DFT results

[r²SCAN] orthorhombic LiLaAl (Imma): incompressibility = 41 GPa
[HSE06] rhombohedral Ga₂Al₂C₃ (R3̄m): atomic volume = 11.9 Å³ per atom
[r²SCANh] cubic AsTe (Fm3̄m): calculated bandgap energy = 0.00 eV
[r²SCAN] (021) monoclinic Zn₂Ta₂O₇ surface (C2/m), atoms: as cut: semi-local DFT ionization potential (IP) = 8.87 eV, χ (semilocal DFT) = 4.94 eV
[r²SCAN+rVV10] orthorhombic LaGaOSe₂ (Pca2₁): volumetric mass density = 5.87 g/cm3, signed distance to the hull of all other phases (positive above) = -19 meV per atom, cohesive energy (E_coh) = 5.18 eV per atom
[a hydrogen-like model (on r²SCAN+rVV10's band mass)] MgBeSn2As4 (I-4), interstitial Na (remark: a hydrogen-like estimate): depth of the donor charge transition level from the CBM = 0.01 eV, depth of the deepest CTL from the closest band edge = 0.01 eV
[r²SCAN] orthorhombic ZrNiAs (Pnma): atomic volume = 15.3 Å³ per atom
[r²SCAN] Lu3Fe7Co2 (R-3m): formation energy = -0.10 eV per atom
[r²SCAN+rVV10] (211) orthorhombic La₂AlGe₂ surface (Immm): WF = 3.43 eV
[HSE06] orthorhombic Ga₂SnO₄ (Ama2): calculated bandgap energy = 4.16 eV
[r²SCAN] orthorhombic Ba₄InSbO₈ (Cmmm): total magnetic moment per atom = 0.00 μB per atom
[r²SCAN] rhombohedral UZrN₂ (R3̄m): lowest intraband plasma frequency over all polarization directions = 4.28 eV, free-carrier plasma frequency along the direction where it is highest = 4.32 eV, ωp,a = 4.32 eV, ωp,b = 4.32 eV, ωp,c = 4.28 eV, rms electron velocity at the Fermi level = 5.13 10⁵ m/s